r2SCAN+rVV10 predicts that EtSH adsorbed on Ge(110), with one H on each top Ge atom (adsorbed as the whole molecule, 0.74 per square nanometre) has a minimum non-bonding separation of adsorbate H from surface Ge of 3.01 Å.